boron nitride in F-43m, Mg replacing B adjacent to a N vacancy (MgB–VN), charge -1, spin 1/2, about Cs symmetry, nucleus: B with 3 N at 1.54 to 1.55 Å, with the most spin / HSE06 (remark: in a test radical the isotropic part was over 25% off the all-electron value) / ¹¹B Fermi contact term A_iso 249 MHz / ¹¹B anisotropic hyperfine constant b (A∥ = a + 2b) 39.2 MHz